Relaxed structures from a DFT study of an O vacancy near the interface of Si4O5N2 on Si(001)

They can include metastable forms and reference structures, such as a clean host or a free molecule. Learned potentials proposed many of the starting structures, and made any amorphous part.

A reaction's end (FH7N22O53Si154), relaxed in r2SCAN:
237
Lattice="11.5491 0 0 0 11.5491 0 -0.5436 -0.5228 28.8671" pbc="T T T"
O 10.91 7.277 0.169
O 3.301 11.326 0.318
O 0.393 11.352 0.295
Si 10.298 11.419 0.498
Si 2.187 3.552 0.643
Si 9.297 3.837 0.562
O 5.148 6.021 0.589
Si 4.944 11.251 0.62
Si 4.571 7.533 0.65
Si 5.19 3.278 0.824
Si 9.465 7.444 1.006
Si 2.271 7.587 1.011
Si 1.843 11.351 1.116
Si 9.558 1.788 1.812
O 5.55 8.07 1.838
Si 5.467 5.232 2.034
Si 1.788 5.523 2.014
Si 9.55 9.579 1.957
Si 5.482 1.454 2.134
Si 1.833 1.827 2.228
Si 9.376 5.51 2.225
Si 5.532 9.663 2.282
Si 1.816 9.423 2.374
Si 7.58 1.723 3.263
Si 11.35 1.862 3.411
Si 7.387 5.602 3.414
Si 11.401 5.56 3.424
Si 7.614 9.654 3.387
Si 3.644 5.561 3.501
Si 11.337 9.457 3.511
Si 3.692 1.728 3.628
Si 3.686 9.569 3.735
Si 7.492 3.652 4.737
Si 7.496 7.61 4.701
Si 7.58 -0.064 4.817
Si 11.353 7.501 4.81
Si 11.36 11.451 4.782
Si 3.695 3.69 4.915
Si 11.376 3.707 4.859
Si 3.695 7.515 4.87
Si 3.637 11.451 5.049
Si 9.405 7.537 6.135
Si 9.475 -0.1 6.192
Si 1.743 3.69 6.238
Si 5.639 3.68 6.219
Si 9.412 3.707 6.163
Si 1.733 7.54 6.186
Si 5.637 7.561 6.182
Si 5.654 11.434 6.219
Si 1.664 -0.108 6.253
Si 9.418 5.637 7.541
Si 1.707 9.482 7.536
Si 5.615 9.489 7.548
Si 9.443 9.485 7.508
Si 1.721 1.788 7.613
Si 5.623 1.774 7.595
Si 9.453 1.8 7.571
Si 1.743 5.637 7.581
Si 5.645 5.637 7.557
Si 3.677 1.763 8.923
Si 7.535 1.77 8.944
Si 3.694 5.648 8.925
Si 11.352 5.644 8.929
Si 3.649 9.509 8.871
Si 7.536 9.501 8.907
Si 11.355 9.496 8.905
Si 11.363 1.79 8.96
Si 7.533 5.642 8.951
Si 3.66 -0.156 10.287
Si -0.177 -0.15 10.315
Si 7.524 -0.15 10.32
Si -0.175 3.707 10.296
Si 3.684 3.687 10.264
Si 7.522 3.693 10.277
Si -0.176 7.601 10.276
Si 3.658 7.618 10.264
Si 7.533 7.598 10.28
Si 1.771 3.673 11.64
Si 5.599 3.694 11.631
Si 9.437 3.659 11.621
Si 9.461 7.632 11.633
Si 5.588 7.676 11.613
Si 1.763 -0.157 11.69
Si 5.567 -0.147 11.666
Si 9.454 -0.14 11.688
Si 1.741 7.59 11.665
Si 9.477 5.636 12.835
Si 5.535 5.707 12.844
Si 5.574 1.77 13.026
Si 1.759 5.611 12.957
Si 1.749 1.767 13.062
Si 9.441 1.776 13.061
Si 1.786 9.492 13.105
Si 5.622 9.54 13.117
Si 9.45 9.517 13.092
Si 7.512 5.783 14.038
Si -0.212 5.483 14.232
Si 3.695 5.686 14.309
Si -0.183 1.73 14.44
Si 7.489 1.737 14.405
Si 3.681 1.819 14.437
Si -0.17 9.478 14.45
Si 3.716 9.463 14.523
Si 7.561 9.657 14.535
Si 7.331 3.876 15.299
Si -0.131 7.396 15.535
Si 7.509 7.563 15.573
Si 3.611 3.816 15.742
Si 3.76 -0.103 15.807
Si -0.272 3.651 15.792
Si -0.218 -0.161 15.884
Si 3.724 7.483 15.88
Si 7.665 0.015 16.107
Si 9.462 7.104 16.748
Si 9.076 3.876 16.759
Si 5.618 4.457 16.8
Si 5.775 6.81 16.949
Si 1.674 6.874 16.936
Si 1.774 0.154 17.013
Si 1.691 4.37 17.042
H 1.795 1.652 17.086
Si 5.596 -0.04 17.313
N 9.299 5.453 17.411
Si 9.717 0.101 17.695
O 8.305 2.745 17.786
O 5.386 10.115 18.222
O 6.045 3.961 18.347
O 1.374 7.794 18.271
N 5.627 1.351 18.429
N 9.722 7.686 18.376
O 1.976 3.694 18.522
O 6.295 6.988 18.504
O 9.496 10.274 18.547
Si 6.886 2.595 18.602
F 10.675 3.294 18.764
Si 9.714 6.073 18.93
Si 1.838 -0.101 19.341
Si 9.381 8.944 19.444
O 11.175 5.645 19.462
O 3.439 8.651 19.549
N 3.552 -0.123 19.61
H 10.232 3.28 19.635
Si 4.438 9.933 19.553
Si 1.838 8.346 19.709
Si 4.502 1.318 19.78
Si 10.791 1.177 19.893
N 0.986 1.425 19.884
Si 7.142 7.066 19.885
Si 1.852 3.003 19.986
N 7.794 8.671 20.038
O 7.38 2.314 20.112
N 8.509 5.942 20.118
N 1.197 9.952 20.064
N 3.408 2.492 20.558
O 1.432 7.098 20.75
O 7.534 -0.296 20.837
O 10.06 2.379 20.837
Si 0.466 5.736 20.837
O 10.389 8.959 20.777
O 5.403 9.703 20.831
O 10.588 -0.074 20.904
O 1.25 4.261 20.934
H 6.149 6.814 20.93
Si 7.005 9.743 21.093
Si 7.001 1.189 21.243
Si -0.094 10.14 21.189
N 5.324 1.173 21.336
Si 9.031 5.654 21.725
N 10.759 5.875 22.042
H 2.861 0.493 22.088
Si 3.825 1.597 22.064
O 8.668 4.139 22.171
Si 9.221 2.632 22.254
O 7.934 1.666 22.478
O 8.09 6.672 22.564
O 7.312 9.261 22.623
O 0.538 10.348 22.678
Si 7.225 7.801 23.324
O 5.637 7.414 23.369
O 10.179 2.402 23.521
O 3.909 2.038 23.634
Si 10.957 6.15 23.733
H 1.228 4.69 23.757
O 10.794 7.731 24.094
Si 1.009 10.875 24.166
H 7.064 4.368 24.343
N 0.86 5.45 24.314
O 3.223 8.085 24.338
O 2.518 -0.089 24.376
O 9.638 5.514 24.457
O 0.062 0.547 24.627
Si 4.703 7.506 24.689
Si 3.575 1.033 24.913
Si 10.489 1.658 24.926
N 7.832 7.737 24.925
N 0.874 9.476 25.136
N 7.104 4.943 25.173
Si 8.381 6.074 25.322
O 4.919 0.278 25.411
O 4.595 6.023 25.378
Si 10.902 8.748 25.36
O 9.786 9.91 25.438
Si 2.195 8.495 25.547
O 9.207 0.919 25.585
N 5.376 8.617 25.819
O 10.994 2.793 25.949
Si 1.347 5.542 25.969
Si 7.057 8.828 26.035
N 7.27 10.551 26.02
O 3.026 1.943 26.133
Si 5.727 5.14 26.171
O 1.806 7.07 26.219
Si 8.896 11.017 26.24
O 2.475 4.462 26.394
Si 5.93 -0.08 26.649
O 10.879 7.915 26.74
O 2.957 9.373 26.658
N 5.093 3.667 26.793
N 8.868 6.149 26.946
Si 3.399 3.279 27.013
N 0 5.249 27.009
Si 4.453 9.1 27.172
O 6.492 1.297 27.298
Si -0.402 3.607 27.334
O 6.291 6.031 27.417
Si 10.457 6.504 27.432
O 7.453 8.379 27.552
O 9.222 11.024 27.832
Si 6.075 2.749 27.928
Si 7.624 6.793 27.949
N 5.096 10.541 27.876
O 0.719 2.821 28.183
O 4.38 7.887 28.22
O 9.88 3.574 28.303
O 7.424 3.449 28.48
H 1.206 7.311 28.525
N 3.185 2.98 28.727

A reaction's end (FH7N22O53Si154), relaxed in r2SCAN:
237
Lattice="11.5491 0 0 0 11.5491 0 -0.5436 -0.5228 28.8671" pbc="T T T"
O 10.897 7.372 0.158
O 3.287 11.314 0.33
O 0.38 11.352 0.333
Si 9.287 3.855 0.549
O 5.123 6.035 0.58
Si 4.561 7.554 0.628
Si 4.933 11.262 0.621
Si 10.288 11.36 0.586
Si 5.183 3.294 0.826
Si 2.229 3.606 0.759
Si 9.454 7.472 1.007
Si 2.273 7.599 1.035
Si 1.838 11.36 1.14
Si 9.567 1.791 1.799
O 5.598 8.095 1.764
Si 5.47 5.253 2.024
Si 9.552 9.56 2.04
Si 5.485 1.464 2.127
Si 1.822 5.559 2.09
Si 9.388 5.522 2.213
Si 1.857 1.827 2.267
Si 5.545 9.668 2.269
Si 1.815 9.429 2.397
Si 7.589 1.718 3.251
Si 11.353 1.849 3.411
Si 7.396 5.604 3.403
Si 11.401 5.554 3.438
Si 7.603 9.645 3.418
Si 3.682 5.574 3.536
Si 3.716 1.708 3.648
Si 11.35 9.433 3.554
Si 3.705 9.552 3.732
Si 7.498 3.644 4.719
Si 7.497 7.596 4.711
Si 7.584 -0.062 4.822
Si 11.36 7.478 4.836
Si 11.365 11.441 4.79
Si 3.711 3.677 4.917
Si 11.374 3.689 4.856
Si 3.716 7.515 4.893
Si 3.659 11.426 5.056
Si 9.405 7.517 6.144
Si 1.747 3.664 6.221
Si 5.655 3.656 6.21
Si 9.411 3.686 6.157
Si 1.745 7.514 6.191
Si 5.653 7.544 6.199
Si 1.676 11.419 6.247
Si 5.668 11.413 6.23
Si 9.479 11.431 6.195
Si 5.655 5.603 7.546
Si 9.416 5.609 7.538
Si 1.711 9.458 7.528
Si 9.445 9.464 7.51
Si 1.728 1.765 7.6
Si 5.633 1.755 7.593
Si 9.455 1.781 7.569
Si 1.746 5.6 7.563
Si 5.631 9.469 7.557
Si 3.681 1.736 8.907
Si 7.54 1.742 8.944
Si 11.371 1.76 8.948
Si 3.697 5.596 8.889
Si 7.533 5.605 8.947
Si 11.358 5.606 8.911
Si 3.652 9.475 8.857
Si 7.545 9.47 8.914
Si 11.362 9.463 8.896
Si 3.681 3.655 10.246
Si 3.656 7.554 10.21
Si -0.169 -0.183 10.299
Si 3.66 -0.186 10.262
Si 7.527 -0.179 10.317
Si -0.169 3.675 10.284
Si 7.523 3.661 10.277
Si -0.167 7.557 10.255
Si 7.532 7.556 10.273
Si 5.557 -0.182 11.643
Si 1.774 3.634 11.627
Si 9.446 3.62 11.608
Si 5.587 3.664 11.614
Si 1.764 7.519 11.623
Si 5.56 7.616 11.571
Si 9.47 7.565 11.608
Si 1.771 -0.194 11.671
Si 9.463 -0.183 11.669
Si 9.496 5.583 12.841
Si 5.536 5.67 12.835
Si 1.745 1.73 13.048
Si 5.543 1.74 12.995
Si 9.451 1.733 13.038
Si 1.768 5.561 12.954
Si 1.827 9.419 13.035
Si 9.454 9.451 13.039
Si 5.563 9.472 13.053
Si 7.519 5.728 14.023
Si -0.193 5.404 14.25
Si 7.469 1.703 14.329
Si 3.703 5.657 14.306
Si -0.12 9.353 14.33
Si -0.181 1.669 14.433
Si 3.664 1.796 14.436
Si 7.499 9.521 14.398
Si 3.7 9.45 14.533
Si 7.353 3.822 15.283
Si -0.102 7.336 15.52
Si 7.531 7.5 15.567
Si 3.635 3.794 15.746
Si -0.184 11.214 15.733
Si 3.681 -0.098 15.845
Si -0.227 3.581 15.837
Si 7.494 -0.144 15.861
Si 3.742 7.457 15.873
Si 9.113 3.854 16.729
Si 5.654 4.404 16.811
Si 9.501 7.072 16.757
Si 5.789 6.762 16.939
Si 1.698 6.885 16.95
H 1.61 1.689 16.994
Si 9.491 -0.235 17.132
Si 1.674 0.193 17.061
Si 1.74 4.369 17.076
Si 5.57 -0.062 17.291
N 9.323 5.421 17.406
O 8.34 2.762 17.74
H 9.733 1.052 17.777
O 1.389 7.867 18.244
O 5.372 10.092 18.195
N 5.737 1.31 18.426
O 6.086 3.914 18.359
N 9.774 7.636 18.395
O 9.385 10.233 18.355
O 6.296 6.946 18.494
Si 6.981 2.572 18.603
O 2.081 3.709 18.556
Si 9.724 6.011 18.943
F 10.491 2.462 19.215
Si 9.348 8.967 19.349
Si 1.894 0.009 19.414
O 11.164 5.476 19.471
N 3.615 -0.067 19.61
O 3.429 8.695 19.579
Si 4.453 9.957 19.551
Si 1.819 8.417 19.702
Si 4.637 1.331 19.798
Si 7.144 7.044 19.875
N 7.789 8.651 19.993
N 1.235 1.558 20.128
O 7.549 2.276 20.09
Si 2.089 3.119 20.067
N 8.503 5.917 20.119
N 1.223 10.04 20.071
Si 11.108 1.642 20.423
O 10.623 0.117 20.545
N 3.651 2.598 20.584
O 1.352 7.16 20.704
O 10.326 9.154 20.686
O 7.644 -0.329 20.821
Si 0.47 5.743 20.83
O 5.437 9.738 20.812
H 6.149 6.812 20.923
O 1.418 4.37 20.97
Si 7.041 9.739 21.064
Si -0.152 10.323 21.063
Si 7.158 1.169 21.23
N 5.478 1.161 21.343
O 10.562 2.439 21.711
Si 9.014 5.647 21.731
N 10.752 5.878 22.035
H 3.038 0.555 22.077
Si 4.006 1.653 22.082
O 8.608 4.158 22.225
O 8.045 1.623 22.499
Si 9.233 2.722 22.603
O 8.09 6.697 22.555
O 7.325 9.267 22.598
O 0.386 10.584 22.587
Si 7.214 7.819 23.313
O 5.622 7.442 23.353
O 4.013 2.097 23.653
Si 10.945 6.199 23.722
H 1.18 4.704 23.786
O 9.721 2.674 24.117
O 10.781 7.789 24.052
Si 0.895 11.019 24.101
O 2.392 0.095 24.324
N 0.841 5.493 24.321
O 3.204 8.137 24.287
H 7.064 4.398 24.365
O -0.118 0.651 24.546
O 9.628 5.586 24.465
Si 4.675 7.544 24.664
Si 3.539 1.107 24.903
N 7.802 7.777 24.922
N 0.834 9.574 25.031
Si 10.425 1.727 25.2
N 7.09 4.989 25.184
Si 8.364 6.125 25.328
Si 10.877 8.814 25.314
O 4.831 0.272 25.424
O 4.574 6.065 25.368
O 9.749 9.961 25.443
Si 2.158 8.585 25.469
N 5.333 8.655 25.8
O 9.279 0.943 26.022
Si 1.331 5.617 25.974
Si 7.011 8.86 26.028
N 7.239 10.587 26.028
O 3.001 2.031 26.119
O -0.334 2.763 26.128
Si 5.707 5.187 26.172
O 1.768 7.164 26.161
O 2.455 4.547 26.444
Si 8.868 10.974 26.375
Si 5.881 -0.058 26.642
O 2.917 9.46 26.587
O 10.874 7.978 26.697
N 5.071 3.717 26.802
N 8.853 6.22 26.949
Si 3.378 3.344 27.031
N -0.004 5.329 27.033
Si 4.393 9.137 27.144
O 6.436 1.327 27.276
Si -0.372 3.699 27.434
O 6.27 6.069 27.426
Si 10.442 6.586 27.423
O 7.392 8.414 27.55
Si 6.046 2.777 27.923
N 5.059 10.556 27.871
Si 7.6 6.839 27.954
O 9.133 10.758 27.957
O 4.276 7.908 28.173
O 9.81 3.666 28.252
O 0.648 2.942 28.405
O 7.393 3.454 28.499
H 1.207 7.291 28.542
N 3.17 3.008 28.742

A reaction's end (FH7N22O53Si154), relaxed in HSE06:
237
Lattice="11.5491 0 0 0 11.5491 0 -0.5436 -0.5228 28.8671" pbc="T T T"
O 10.913 7.266 0.165
O 3.297 11.319 0.338
O 0.388 11.352 0.321
Si 10.297 11.417 0.519
Si 9.3 3.824 0.568
O 5.145 6.028 0.609
Si 4.937 11.246 0.628
Si 2.187 3.557 0.651
Si 4.57 7.537 0.675
Si 5.175 3.285 0.829
Si 9.472 7.439 1.001
Si 2.27 7.583 1.037
Si 1.841 11.35 1.133
Si 9.564 1.786 1.831
O 5.55 8.073 1.859
Si 5.462 5.234 2.047
Si 1.794 5.519 2.036
Si 9.555 9.572 1.968
Si 5.477 1.457 2.136
Si 1.838 1.829 2.238
Si 9.38 5.507 2.225
Si 5.53 9.665 2.296
Si 1.815 9.423 2.392
Si 7.578 1.721 3.268
Si 11.356 1.862 3.423
Si 7.39 5.598 3.42
Si 11.401 5.557 3.434
Si 7.617 9.65 3.394
Si 3.646 5.56 3.518
Si 11.336 9.454 3.526
Si 3.696 1.727 3.638
Si 3.686 9.57 3.749
Si 7.495 3.648 4.742
Si 7.498 7.607 4.706
Si 7.582 -0.065 4.821
Si 11.354 7.497 4.819
Si 11.363 11.45 4.789
Si 3.7 3.688 4.926
Si 11.378 3.706 4.869
Si 3.696 7.516 4.881
Si 3.639 11.453 5.059
Si 9.405 7.534 6.14
Si 9.476 -0.101 6.196
Si 1.747 3.689 6.246
Si 5.644 3.677 6.226
Si 9.413 3.703 6.169
Si 1.735 7.538 6.194
Si 5.641 7.559 6.188
Si 5.658 11.432 6.224
Si 1.665 -0.109 6.26
Si 9.42 5.634 7.545
Si 1.709 9.48 7.54
Si 9.445 9.484 7.51
Si 1.723 1.786 7.618
Si 5.627 1.77 7.599
Si 9.455 1.797 7.575
Si 1.747 5.635 7.587
Si 5.648 5.635 7.561
Si 5.619 9.488 7.552
Si 3.68 1.76 8.924
Si 7.539 1.766 8.948
Si 3.698 5.647 8.928
Si 11.354 5.642 8.932
Si 3.652 9.507 8.872
Si 7.54 9.5 8.909
Si 11.357 9.496 8.906
Si 11.364 1.787 8.963
Si 7.536 5.641 8.954
Si -0.174 -0.152 10.316
Si 3.663 -0.159 10.289
Si 7.528 -0.152 10.323
Si -0.172 3.706 10.297
Si 3.687 3.684 10.263
Si 7.526 3.691 10.277
Si -0.174 7.601 10.276
Si 3.661 7.617 10.265
Si 7.537 7.598 10.281
Si 1.774 3.673 11.637
Si 5.602 3.69 11.627
Si 9.44 3.658 11.618
Si 9.464 7.634 11.633
Si 5.592 7.677 11.611
Si 1.765 -0.158 11.69
Si 5.571 -0.149 11.665
Si 9.457 -0.141 11.688
Si 1.743 7.589 11.664
Si 9.483 5.636 12.83
Si 5.539 5.703 12.834
Si 5.578 1.768 13.023
Si 1.763 5.61 12.953
Si 1.751 1.768 13.059
Si 9.445 1.777 13.058
Si 1.788 9.49 13.103
Si 5.627 9.539 13.116
Si 9.452 9.517 13.091
Si 7.515 5.786 14.024
Si -0.208 5.483 14.229
Si 3.701 5.683 14.299
Si -0.181 1.734 14.437
Si 7.493 1.738 14.4
Si 3.684 1.819 14.43
Si -0.167 9.476 14.446
Si 3.719 9.46 14.518
Si 7.565 9.661 14.534
Si 7.337 3.882 15.287
Si -0.128 7.395 15.533
Si 7.514 7.56 15.559
Si 3.615 3.817 15.731
Si 3.757 -0.103 15.797
Si -0.271 3.656 15.789
Si -0.216 -0.158 15.873
Si 3.734 7.476 15.866
Si 7.667 0.021 16.106
Si 9.461 7.1 16.742
Si 9.076 3.881 16.753
Si 5.622 4.46 16.782
Si 5.785 6.809 16.94
Si 1.686 6.87 16.921
Si 1.773 0.173 17
Si 1.697 4.371 17.03
H 1.793 1.672 17.052
Si 5.589 -0.031 17.307
N 9.299 5.455 17.411
Si 9.723 0.102 17.683
O 8.293 2.741 17.759
O 5.378 10.129 18.215
O 6.04 3.958 18.326
O 1.402 7.789 18.258
N 5.616 1.36 18.415
N 9.711 7.69 18.366
O 1.976 3.7 18.511
O 6.306 6.993 18.492
O 9.497 10.277 18.53
Si 6.879 2.595 18.583
F 10.649 3.289 18.77
Si 9.709 6.083 18.928
Si 1.837 -0.09 19.327
Si 9.382 8.953 19.433
O 11.166 5.654 19.463
O 3.445 8.663 19.55
Si 4.437 9.947 19.547
N 3.549 -0.112 19.599
H 10.22 3.266 19.639
Si 1.847 8.35 19.696
Si 4.497 1.329 19.769
Si 10.794 1.178 19.88
N 0.985 1.434 19.866
Si 7.148 7.08 19.876
Si 1.851 3.012 19.974
N 7.797 8.685 20.032
N 1.203 9.957 20.044
O 7.38 2.307 20.088
N 8.51 5.958 20.12
N 3.403 2.496 20.55
O 1.433 7.107 20.735
O 10.06 2.364 20.838
Si 0.465 5.748 20.829
O 10.398 8.967 20.755
O 5.404 9.718 20.821
O 7.532 -0.29 20.854
O 10.603 -0.076 20.883
O 1.25 4.274 20.919
H 6.149 6.834 20.92
Si 7.003 9.748 21.091
Si 6.997 1.198 21.23
Si -0.083 10.142 21.171
N 5.321 1.187 21.318
Si 9.034 5.665 21.724
N 10.762 5.894 22.04
H 2.866 0.49 22.077
Si 3.823 1.598 22.052
Si 9.221 2.63 22.25
O 8.692 4.143 22.155
O 7.918 1.688 22.465
O 8.079 6.667 22.564
O 7.3 9.252 22.616
O 0.546 10.345 22.663
Si 7.213 7.796 23.321
O 5.627 7.412 23.373
O 10.157 2.387 23.53
O 3.916 2.03 23.624
H 1.241 4.718 23.739
Si 10.952 6.157 23.733
O 10.786 7.733 24.107
Si 1.007 10.869 24.154
N 0.849 5.449 24.315
O 3.224 8.073 24.348
O 2.507 -0.076 24.367
H 7.068 4.362 24.354
O 9.629 5.522 24.446
O 0.046 0.529 24.612
Si 4.704 7.5 24.699
Si 3.575 1.033 24.904
Si 10.481 1.642 24.93
N 7.817 7.737 24.923
N 0.878 9.47 25.127
N 7.107 4.942 25.178
Si 8.377 6.081 25.317
O 4.908 0.264 25.412
O 4.607 6.02 25.386
Si 10.907 8.745 25.371
Si 2.192 8.483 25.55
O 9.783 9.896 25.474
O 9.209 0.901 25.601
N 5.369 8.612 25.831
O 10.996 2.768 25.958
Si 1.341 5.533 25.967
Si 7.05 8.825 26.04
N 7.264 10.547 26.036
O 3.04 1.95 26.123
Si 5.736 5.138 26.18
O 1.802 7.059 26.218
Si 8.892 11.007 26.265
O 2.471 4.457 26.389
Si 5.915 -0.088 26.654
O 10.899 7.905 26.745
O 2.95 9.355 26.665
N 5.095 3.67 26.803
N 8.874 6.16 26.937
Si 3.401 3.282 27.012
N -0.007 5.235 27.002
Si 4.446 9.092 27.184
O 6.462 1.292 27.304
Si -0.41 3.595 27.336
O 6.303 6.023 27.428
Si 10.461 6.498 27.43
O 7.451 8.374 27.552
Si 6.064 2.743 27.939
Si 7.633 6.793 27.945
N 5.083 10.535 27.883
O 9.214 11.021 27.857
O 0.704 2.829 28.206
O 4.373 7.892 28.245
O 9.863 3.562 28.292
O 7.415 3.417 28.507
H 1.21 7.291 28.546
N 3.178 2.987 28.725

A reaction's end (FH7N22O53Si154), relaxed in HSE06:
237
Lattice="11.5491 0 0 0 11.5491 0 -0.5436 -0.5228 28.8671" pbc="T T T"
O 10.899 7.336 0.15
O 3.285 11.295 0.348
O 0.377 11.338 0.356
Si 9.289 3.826 0.548
O 5.127 6.027 0.598
Si 4.929 11.244 0.625
Si 10.289 11.343 0.606
Si 4.566 7.543 0.65
Si 5.162 3.286 0.826
Si 2.227 3.601 0.767
Si 9.461 7.451 0.998
Si 2.278 7.581 1.058
Si 1.838 11.345 1.153
Si 9.576 1.774 1.814
O 5.597 8.082 1.789
Si 5.468 5.238 2.033
Si 9.562 9.536 2.047
Si 5.482 1.453 2.124
Si 1.834 5.543 2.113
Si 9.396 5.503 2.207
Si 1.865 1.815 2.272
Si 5.547 9.655 2.279
Si 1.818 9.415 2.41
Si 7.591 1.701 3.25
Si 11.363 1.835 3.419
Si 11.405 5.538 3.444
Si 7.405 5.582 3.402
Si 7.611 9.627 3.419
Si 3.691 5.561 3.552
Si 11.355 9.415 3.565
Si 3.723 1.693 3.653
Si 3.71 9.54 3.741
Si 7.508 3.624 4.718
Si 7.507 7.577 4.708
Si 7.592 -0.078 4.82
Si 11.368 7.459 4.841
Si 11.373 11.426 4.793
Si 3.723 3.66 4.922
Si 11.383 3.674 4.862
Si 3.725 7.503 4.9
Si 3.667 11.414 5.063
Si 9.412 7.5 6.143
Si 1.758 3.649 6.223
Si 5.669 3.637 6.208
Si 9.419 3.669 6.156
Si 1.754 7.498 6.194
Si 5.666 7.527 6.197
Si 1.683 11.404 6.248
Si 5.68 11.397 6.228
Si 9.486 11.417 6.193
Si 5.67 5.585 7.538
Si 9.427 5.592 7.534
Si 1.723 9.443 7.526
Si 9.455 9.449 7.505
Si 5.647 1.738 7.589
Si 1.739 1.75 7.599
Si 9.465 1.765 7.566
Si 1.76 5.586 7.564
Si 5.644 9.453 7.553
Si -0.168 1.745 8.943
Si 3.695 1.72 8.9
Si 7.553 1.725 8.939
Si 3.716 5.578 8.88
Si 7.545 5.588 8.94
Si 11.369 5.59 8.905
Si 11.372 9.448 8.89
Si 3.666 9.459 8.851
Si 7.558 9.455 8.909
Si 3.696 3.64 10.236
Si -0.153 7.542 10.246
Si 3.681 7.536 10.198
Si 7.536 3.645 10.269
Si -0.157 3.66 10.276
Si 7.545 7.538 10.262
Si 3.675 11.347 10.254
Si -0.156 11.351 10.291
Si 7.54 11.355 10.31
Si 5.572 -0.195 11.636
Si 1.788 3.619 11.613
Si 5.602 3.649 11.603
Si 9.458 3.604 11.598
Si 1.787 7.494 11.599
Si 9.481 7.547 11.595
Si 5.581 7.605 11.567
Si 1.786 -0.21 11.658
Si 9.477 -0.198 11.658
Si 9.511 5.566 12.829
Si 5.551 5.654 12.822
Si 1.781 5.544 12.94
Si 1.759 1.717 13.033
Si 5.557 1.729 12.982
Si 9.467 1.718 13.026
Si 1.864 9.392 13.001
Si 9.467 9.433 13.021
Si 5.591 9.465 13.05
Si 7.533 5.714 14.009
Si -0.18 5.377 14.236
Si 7.483 1.696 14.315
Si 3.717 5.643 14.287
Si -0.088 9.296 14.27
Si -0.166 1.648 14.417
Si 3.677 1.786 14.418
Si 7.528 9.524 14.404
Si 3.722 9.436 14.518
Si 7.365 3.811 15.276
Si -0.091 7.308 15.504
Si 7.543 7.486 15.547
Si 3.643 3.784 15.724
Si -0.118 11.151 15.654
Si 3.697 -0.108 15.823
Si -0.223 3.562 15.827
Si 7.509 -0.124 15.875
Si 3.758 7.439 15.851
Si 9.116 3.843 16.733
Si 9.506 7.054 16.74
Si 5.659 4.398 16.788
H 1.608 1.681 16.916
Si 5.803 6.752 16.923
Si 1.714 6.871 16.928
Si 1.69 0.187 17.027
Si 1.748 4.358 17.053
Si 9.568 11.233 17.053
Si 5.566 -0.052 17.293
N 9.328 5.413 17.401
F 10.102 1.018 17.759
O 8.344 2.77 17.765
O 1.412 7.855 18.219
O 5.356 10.106 18.19
O 6.074 3.912 18.336
O 9.378 10.224 18.304
N 5.721 1.319 18.42
N 9.757 7.636 18.374
O 2.079 3.712 18.536
O 6.31 6.944 18.474
Si 6.967 2.576 18.602
Si 9.711 6.017 18.937
Si 9.345 8.971 19.331
Si 1.868 0.024 19.39
H 10.345 2.436 19.391
O 11.145 5.475 19.468
Si 4.435 9.973 19.544
N 3.593 -0.056 19.592
O 3.42 8.707 19.574
Si 1.812 8.423 19.678
Si 4.617 1.338 19.791
Si 7.146 7.059 19.86
Si 2.059 3.115 20.044
N 7.785 8.67 19.974
N 1.21 10.046 20.037
N 1.186 1.57 20.074
O 7.516 2.284 20.091
N 8.498 5.93 20.117
Si 11.041 1.664 20.41
O 10.619 0.113 20.584
N 3.617 2.591 20.575
O 1.339 7.167 20.678
O 10.331 9.158 20.651
O 7.621 -0.319 20.837
Si 0.462 5.751 20.817
O 5.426 9.748 20.797
O 1.403 4.377 20.943
H 6.143 6.839 20.905
Si 7.028 9.744 21.056
Si -0.149 10.325 21.056
Si 7.134 1.18 21.235
N 5.452 1.17 21.333
Si 9.013 5.644 21.729
O 10.595 2.398 21.793
N 10.75 5.894 22.027
H 3.005 0.55 22.063
Si 3.975 1.646 22.07
O 8.64 4.147 22.212
O 8.024 1.641 22.495
O 8.067 6.678 22.549
Si 9.24 2.708 22.625
O 7.304 9.245 22.581
O 0.408 10.538 22.582
Si 7.195 7.803 23.303
O 5.605 7.431 23.352
O 3.998 2.075 23.644
Si 10.938 6.196 23.717
H 1.174 4.702 23.765
O 10.777 7.778 24.067
Si 0.889 10.996 24.095
O 9.677 2.646 24.157
O 2.378 0.086 24.323
N 0.825 5.476 24.314
O 3.199 8.116 24.298
H 7.065 4.374 24.375
O 9.615 5.583 24.445
O -0.139 0.616 24.533
Si 4.671 7.527 24.671
Si 3.534 1.09 24.897
N 7.782 7.765 24.911
N 0.834 9.557 25.039
Si 10.417 1.692 25.208
N 7.088 4.978 25.182
Si 8.356 6.119 25.314
Si 10.88 8.796 25.331
O 4.82 0.249 25.421
O 4.582 6.052 25.374
Si 2.152 8.558 25.478
O 9.74 9.925 25.48
N 5.325 8.64 25.808
O 9.287 0.905 26.045
Si 1.32 5.59 25.964
Si 7.002 8.845 26.027
N 7.232 10.57 26.042
O 3.013 2.018 26.115
O -0.323 2.712 26.14
Si 5.713 5.173 26.176
O 1.76 7.133 26.157
O 2.448 4.524 26.43
Si 8.863 10.946 26.401
Si 5.866 -0.077 26.642
O 2.909 9.42 26.604
O 10.892 7.952 26.706
N 5.071 3.709 26.808
N 8.856 6.216 26.932
Si 3.377 3.332 27.025
N -0.015 5.296 27.019
Si 4.388 9.116 27.155
O 6.408 1.31 27.277
Si -0.386 3.668 27.43
O 6.281 6.046 27.432
Si 10.444 6.561 27.416
O 7.39 8.395 27.544
Si 6.032 2.758 27.929
Si 7.609 6.825 27.943
N 5.048 10.539 27.875
O 9.121 10.74 27.984
O 9.781 3.629 28.222
O 4.284 7.9 28.2
O 0.617 2.946 28.442
O 7.376 3.408 28.536
H 1.211 7.252 28.564
N 3.156 3.004 28.736
